YCrB4 in Pbam (temperature: 300) was studied in DFT (PBEsol), where its four-phonon scattering fraction for heat-carrying phonons at 300 K (BTE, PBEsol) equals 1.1 % and its MFP above which phonons contribute half of κ_L at 300 K from the Boltzmann transport equation with PBEsol equals 293.4 nm.
Within DFT (PBEsol), AgIn3P2Te2 in No. 115 (temperature: 300) is found to have a four-phonon scattering fraction for heat-carrying phonons at 300 K (BTE, PBEsol) of 27.1 % and a MFP above which phonons contribute half of κ_L at 300 K from the Boltzmann transport equation with PBEsol of 21.5 nm.
Ga4GeSb2Te in I-42m (temperature: 300) was studied in DFT (PBEsol), where its four-phonon scattering fraction for heat-carrying phonons at 300 K (BTE, PBEsol) equals 13.6 % and its MFP above which phonons contribute half of κ_L at 300 K from the Boltzmann transport equation with PBEsol equals 175.3 nm.
glaucochroite (CaMnSiO4) (temperature: 300) was studied in DFT (PBEsol), where its four-phonon scattering fraction for heat-carrying phonons at 300 K (BTE, PBEsol) equals 8.7 % and its MFP above which phonons contribute half of κ_L at 300 K from the Boltzmann transport equation with PBEsol equals 21.5 nm.